First-principles data

Within PBE0@PBE, SrCaSn2O6 [P4/mmm] is found to have a theoretical band-gap energy of 4.01 eV.
PdNi2InSb [P3m1, #156] ((0001)-plane biaxial strain: +3%) was studied in HISS+SOC, where its theoretical band-gap energy equals 0.00 eV.
Hf4N [Cmce, #64] (at 10 GPa) was studied in DFT-PBEsol, where its theoretical band-gap energy equals 0.00 eV.
Ta3AsS6 [P21/m, #11] was studied in rev-vdW-DF2, where its theoretical band-gap energy equals 0.00 eV.